Calculated properties

* vacuum-separated ZrO<sub>2</sub> (001) slab containing 6 cation planes and constructed from the non-centrosymmetric orthorhombic structure (space group Pca2_1), polar axis along c, 2 H<sub>2</sub>O adsorbed on each surface and 1 H⁺ transferred from the positive to the negative surface per 27 Å² cell: HSE06 on r2SCAN+rVV10 geometries (remark: not checked against measurements; rough, as the bare film leaves this phase) ΔE<sub>ads</sub> per cell for H<sub>2</sub>O on the clean film (negative for exothermic adsorption) -4.604 eV
* a free-standing (010) film of 6 cation layers cut from polar orthorhombic (Pca21) HfO2, polar axis c, with 1 × (O added as a peroxide) on each face per 26 Å² cell: PBEsol on r2SCAN+rVV10 geometries (remark: not checked against measurements; the bare film is only metastable) ΔE per O added as peroxide (from bare film + O<sub>2</sub>, ΔE < 0 favourable) 0.073 eV